First-principles data

1. hexagonal gallium mononitride, phosphorus-beryllium pair (PN–BeGa), charge 0, spin 1/2, about Cs symmetry, nucleus: N with 1 Be at 1.74 Å and 3 Ga at 1.94 to 1.97 Å, 3.02 Å from the atom with the most spin: DD-PBE0 on HSE06 geometries isotropic part of the nitrogen-14 hyperfine tensor 9.04 MHz, ¹⁴N dipolar HFCC A_dip (A∥ = A_iso + 2A_dip) 3.97 MHz, net spin within the atom's Voronoi cell 0.075 electrons
2. β-trisilicon tetranitride (#176), silicon-site technetium (TcSi), charge -2, spin 1/2, about C1 symmetry, nucleus: N with 2 Si at 1.64 Å and 1 Tc at 2.05 Å, 2.05 Å from the atom with the most spin: r2SCAN on HSE06 geometries (remark: in a test radical the isotropic part was over 25% off the all-electron value) isotropic part of the nitrogen-14 hyperfine tensor 1.96 MHz, ¹⁴N dipolar HFCC A_dip (A∥ = A_iso + 2A_dip) 2.65 MHz
3. wurtzite aluminium nitride (#186), gallium-boron pair (GaAl–BAl), charge +1, spin 1/2, about C1 symmetry, nucleus: N with 4 Al at 1.87 to 1.90 Å, 2.9 Å from the atom with the most spin, the higher in isotropic coupling's size of 2 such: HSE06 isotropic part of the nitrogen-14 hyperfine tensor 3.64 MHz, ¹⁴N dipolar HFCC A_dip (A∥ = A_iso + 2A_dip) 2.23 MHz, ¹⁴N nuclear quadrupole coupling constant 0.10 MHz, net spin within the atom's Voronoi cell 0.038 electrons, spin-up minus spin-down s occupation in the atom's PAW sphere 0.002 electrons, spin-up minus spin-down p occupation in the atom's PAW sphere 0.028 electrons
4. rutile SnO2 (P42/mnm), N on O's site next to N on O's site, charge +2, spin 1, about C1 symmetry, nucleus: N with 1 N at 1.28 Å and 2 Sn at 2.12 to 2.34 Å, part of the defect and with the most spin: HSE06 isotropic part of the nitrogen-14 hyperfine tensor 17.3 MHz, ¹⁴N dipolar HFCC A_dip (A∥ = A_iso + 2A_dip) -12.0 MHz, net spin within the atom's Voronoi cell 0.883 electrons, spin-up minus spin-down s occupation in the atom's PAW sphere 0.022 electrons, spin-up minus spin-down p occupation in the atom's PAW sphere 0.577 electrons
5. cubic boron nitride (#216), hydrogen-silicon pair (H_i–Si_B), charge +1, spin 1/2, about C3v symmetry, nucleus: N with 4 B at 1.53 to 1.57 Å, 3.13 Å from the atom with the most spin, mean of 3 alike: HSE06 (remark: this charge is never the stable one) isotropic part of the nitrogen-14 hyperfine tensor 5.88 MHz, ¹⁴N dipolar HFCC A_dip (A∥ = A_iso + 2A_dip) 0.61 MHz, ¹⁴N nuclear quadrupole coupling constant -0.16 MHz, electric field gradient asymmetry parameter 0.46, net spin within the atom's Voronoi cell 0.010 electrons, spin-up minus spin-down s occupation in the atom's PAW sphere 0.002 electrons